Calculated properties

CsCu2F3 [Immm] / r2SCAN meta-GGA / E_f -1.64 eV atom⁻¹